[scalar-relativistic r2SCAN] isolated neutral Y–Lu diatomic system, lowest electronic state found, interaction energy divided by the bare nuclear Coulomb repulsion (remark: not checked against measurements): screening function χ at an internuclear separation of 1.4 Å = 0.00134, screening function χ at an internuclear separation of 1.5 Å = 0.000940, screening function χ at an internuclear separation of 1.6 Å = 0.000657, screening function χ at an internuclear separation of 1.8 Å = 0.000314, screening function χ at an internuclear separation of 2 Å = 0.000123, screening function χ at an internuclear separation of 2.2 Å = 2.83e-05
[scalar-relativistic r2SCAN] an isolated pair of neutral Sb and Ir atoms, lowest electronic state found, the interaction energy over the bare nuclei's repulsion (remark: not checked against measurements; lacks spin-orbit coupling, which matters here): screening function χ at an internuclear separation of 1.8 Å = 0.000137, screening function χ at an internuclear separation of 2 Å = -4.4e-05, screening function χ at an internuclear separation of 2.2 Å = -0.000112
[scalar-relativistic r2SCAN] isolated neutral Ne–Rh diatomic system, lowest electronic state found, interaction energy divided by the bare nuclear Coulomb repulsion (remark: not checked against measurements): screening function χ at an internuclear separation of 1.1 Å = 0.00766, screening function χ at an internuclear separation of 1.2 Å = 0.00531, screening function χ at an internuclear separation of 1.3 Å = 0.00366, screening function χ at an internuclear separation of 1.4 Å = 0.00250, screening function χ at an internuclear separation of 1.5 Å = 0.00170, screening function χ at an internuclear separation of 1.6 Å = 0.00116
[scalar-relativistic r2SCAN] isolated neutral S–Mn diatomic system, lowest electronic state found, interaction energy divided by the bare nuclear Coulomb repulsion (remark: not checked against measurements): screening function χ at an internuclear separation of 1.8 Å = -0.000933
[scalar-relativistic r2SCAN] isolated neutral Mg–Nb diatomic system, lowest electronic state found, interaction energy divided by the bare nuclear Coulomb repulsion (remark: not checked against measurements): screening function χ at an internuclear separation of 0.5 Å = 0.0704, screening function χ at an internuclear separation of 0.6 Å = 0.0469, screening function χ at an internuclear separation of 0.7 Å = 0.0325, screening function χ at an internuclear separation of 0.8 Å = 0.0238, screening function χ at an internuclear separation of 0.9 Å = 0.0181, screening function χ at an internuclear separation of 1 Å = 0.0137
[scalar-relativistic r2SCAN] isolated neutral N–Au diatomic system, lowest electronic state found, interaction energy divided by the bare nuclear Coulomb repulsion (remark: not checked against measurements): screening function χ at an internuclear separation of 1.1 Å = 0.00419, screening function χ at an internuclear separation of 1.2 Å = 0.00251, screening function χ at an internuclear separation of 1.3 Å = 0.00136, screening function χ at an internuclear separation of 1.4 Å = 0.000582, screening function χ at an internuclear separation of 1.5 Å = 7.57e-05, screening function χ at an internuclear separation of 1.6 Å = -0.000239
[scalar-relativistic r2SCAN] an isolated pair of neutral Co and Cs atoms, lowest electronic state found, the interaction energy over the bare nuclei's repulsion (remark: not checked against measurements): screening function χ at an internuclear separation of 0.3 Å = 0.127, screening function χ at an internuclear separation of 0.35 Å = 0.0996, screening function χ at an internuclear separation of 0.4 Å = 0.0798, screening function χ at an internuclear separation of 0.45 Å = 0.0639, screening function χ at an internuclear separation of 0.5 Å = 0.0506, screening function χ at an internuclear separation of 0.6 Å = 0.0328
[scalar-relativistic r2SCAN] an isolated pair of neutral As and Y atoms, lowest electronic state found, the interaction energy over the bare nuclei's repulsion (remark: not checked against measurements): screening function χ at an internuclear separation of 2.2 Å = -0.000299
[scalar-relativistic r2SCAN] an isolated pair of neutral Se and Au atoms, lowest electronic state found, the interaction energy over the bare nuclei's repulsion (remark: not checked against measurements): screening function χ at an internuclear separation of 0.8 Å = 0.0119, screening function χ at an internuclear separation of 0.9 Å = 0.00822, screening function χ at an internuclear separation of 1 Å = 0.00566, screening function χ at an internuclear separation of 1.1 Å = 0.00385, screening function χ at an internuclear separation of 1.2 Å = 0.00260, screening function χ at an internuclear separation of 1.3 Å = 0.00174
[scalar-relativistic r2SCAN] an isolated pair of neutral Kr and Te atoms, lowest electronic state found, the interaction energy over the bare nuclei's repulsion (remark: not checked against measurements): screening function χ at an internuclear separation of 0.7 Å = 0.0246, screening function χ at an internuclear separation of 0.8 Å = 0.0171, screening function χ at an internuclear separation of 0.9 Å = 0.0121, screening function χ at an internuclear separation of 1 Å = 0.00874, screening function χ at an internuclear separation of 1.1 Å = 0.00648, screening function χ at an internuclear separation of 1.2 Å = 0.00485
[scalar-relativistic r2SCAN] an isolated pair of neutral Be and Ag atoms, lowest electronic state found, the interaction energy over the bare nuclei's repulsion (remark: not checked against measurements): screening function χ at an internuclear separation of 1.5 Å = 0.00121, screening function χ at an internuclear separation of 1.6 Å = 0.000445, screening function χ at an internuclear separation of 1.8 Å = -0.000539, screening function χ at an internuclear separation of 2 Å = -0.00103
[scalar-relativistic r2SCAN] isolated neutral Nb–Rh diatomic system, lowest electronic state found, interaction energy divided by the bare nuclear Coulomb repulsion (remark: not checked against measurements): screening function χ at an internuclear separation of 0.7 Å = 0.0237, screening function χ at an internuclear separation of 0.8 Å = 0.0159, screening function χ at an internuclear separation of 0.9 Å = 0.0104, screening function χ at an internuclear separation of 1 Å = 0.00686, screening function χ at an internuclear separation of 1.1 Å = 0.00450, screening function χ at an internuclear separation of 1.2 Å = 0.00291
[scalar-relativistic r2SCAN] an isolated pair of neutral He and Bi atoms, lowest electronic state found, the interaction energy over the bare nuclei's repulsion (remark: not checked against measurements; lacks spin-orbit coupling, which matters here): screening function χ at an internuclear separation of 1.2 Å = 0.00664, screening function χ at an internuclear separation of 1.3 Å = 0.00495, screening function χ at an internuclear separation of 1.4 Å = 0.00377, screening function χ at an internuclear separation of 1.5 Å = 0.00295, screening function χ at an internuclear separation of 1.6 Å = 0.00240, screening function χ at an internuclear separation of 1.8 Å = 0.00180
[scalar-relativistic r2SCAN] isolated neutral Mn–Au diatomic system, lowest electronic state found, interaction energy divided by the bare nuclear Coulomb repulsion (remark: not checked against measurements): screening function χ at an internuclear separation of 0.3 Å = 0.114, screening function χ at an internuclear separation of 0.35 Å = 0.0884, screening function χ at an internuclear separation of 0.4 Å = 0.0686, screening function χ at an internuclear separation of 0.45 Å = 0.0542, screening function χ at an internuclear separation of 0.5 Å = 0.0435, screening function χ at an internuclear separation of 0.6 Å = 0.0283
[scalar-relativistic r2SCAN] isolated neutral Cl–Ni diatomic system, lowest electronic state found, interaction energy divided by the bare nuclear Coulomb repulsion (remark: not checked against measurements): screening function χ at an internuclear separation of 1.8 Å = -0.000855
[scalar-relativistic r2SCAN] isolated neutral Fe–Se diatomic system, lowest electronic state found, interaction energy divided by the bare nuclear Coulomb repulsion (remark: not checked against measurements): screening function χ at an internuclear separation of 0.25 Å = 0.181, screening function χ at an internuclear separation of 0.3 Å = 0.142, screening function χ at an internuclear separation of 0.35 Å = 0.113, screening function χ at an internuclear separation of 0.4 Å = 0.0871, screening function χ at an internuclear separation of 0.45 Å = 0.0685, screening function χ at an internuclear separation of 0.5 Å = 0.0550
[scalar-relativistic r2SCAN] isolated neutral V–Cu diatomic system, lowest electronic state found, interaction energy divided by the bare nuclear Coulomb repulsion (remark: not checked against measurements): screening function χ at an internuclear separation of 0.5 Å = 0.0589, screening function χ at an internuclear separation of 0.6 Å = 0.0365, screening function χ at an internuclear separation of 0.7 Å = 0.0237
[scalar-relativistic r2SCAN] an isolated pair of neutral Te and Lu atoms, lowest electronic state found, the interaction energy over the bare nuclei's repulsion (remark: not checked against measurements): screening function χ at an internuclear separation of 0.4 Å = 0.0611, screening function χ at an internuclear separation of 0.45 Å = 0.0472, screening function χ at an internuclear separation of 0.5 Å = 0.0372, screening function χ at an internuclear separation of 0.6 Å = 0.0241, screening function χ at an internuclear separation of 0.7 Å = 0.0161, screening function χ at an internuclear separation of 0.8 Å = 0.0108
[scalar-relativistic r2SCAN] isolated neutral Ca–Hg diatomic system, lowest electronic state found, interaction energy divided by the bare nuclear Coulomb repulsion (remark: not checked against measurements): screening function χ at an internuclear separation of 0.7 Å = 0.0218, screening function χ at an internuclear separation of 0.8 Å = 0.0149, screening function χ at an internuclear separation of 0.9 Å = 0.0104, screening function χ at an internuclear separation of 1 Å = 0.00740, screening function χ at an internuclear separation of 1.1 Å = 0.00535, screening function χ at an internuclear separation of 1.2 Å = 0.00391
[scalar-relativistic r2SCAN] isolated neutral P–In diatomic system, lowest electronic state found, interaction energy divided by the bare nuclear Coulomb repulsion (remark: not checked against measurements): screening function χ at an internuclear separation of 1.2 Å = 0.00530, screening function χ at an internuclear separation of 1.3 Å = 0.00378, screening function χ at an internuclear separation of 1.4 Å = 0.00265, screening function χ at an internuclear separation of 1.5 Å = 0.00180, screening function χ at an internuclear separation of 1.6 Å = 0.00117, screening function χ at an internuclear separation of 1.8 Å = 0.000355
[scalar-relativistic r2SCAN] an isolated pair of neutral Ge and As atoms, lowest electronic state found, the interaction energy over the bare nuclei's repulsion (remark: not checked against measurements): screening function χ at an internuclear separation of 1.2 Å = 0.00335, screening function χ at an internuclear separation of 1.3 Å = 0.00225, screening function χ at an internuclear separation of 1.4 Å = 0.00144, screening function χ at an internuclear separation of 1.5 Å = 0.000838, screening function χ at an internuclear separation of 1.6 Å = 0.000401, screening function χ at an internuclear separation of 1.8 Å = -0.000131
[scalar-relativistic r2SCAN] an isolated pair of neutral Zn and Rh atoms, lowest electronic state found, the interaction energy over the bare nuclei's repulsion (remark: not checked against measurements): screening function χ at an internuclear separation of 1.3 Å = 0.00230, screening function χ at an internuclear separation of 1.4 Å = 0.00154, screening function χ at an internuclear separation of 1.5 Å = 0.00101, screening function χ at an internuclear separation of 1.6 Å = 0.000635, screening function χ at an internuclear separation of 1.8 Å = 0.000184, screening function χ at an internuclear separation of 2 Å = -3.26e-05
[scalar-relativistic r2SCAN] isolated neutral Cd–Ba diatomic system, lowest electronic state found, interaction energy divided by the bare nuclear Coulomb repulsion (remark: not checked against measurements): screening function χ at an internuclear separation of 0.8 Å = 0.0153, screening function χ at an internuclear separation of 0.9 Å = 0.0108, screening function χ at an internuclear separation of 1 Å = 0.00760, screening function χ at an internuclear separation of 1.1 Å = 0.00536, screening function χ at an internuclear separation of 1.2 Å = 0.00384, screening function χ at an internuclear separation of 1.3 Å = 0.00279
[scalar-relativistic r2SCAN] isolated neutral Ne–Br diatomic system, lowest electronic state found, interaction energy divided by the bare nuclear Coulomb repulsion (remark: not checked against measurements): screening function χ at an internuclear separation of 1.6 Å = 0.00185, screening function χ at an internuclear separation of 1.8 Å = 0.000987, screening function χ at an internuclear separation of 2 Å = 0.000501, screening function χ at an internuclear separation of 2.2 Å = 0.000240, screening function χ at an internuclear separation of 2.4 Å = 0.000107, screening function χ at an internuclear separation of 2.6 Å = 4.06e-05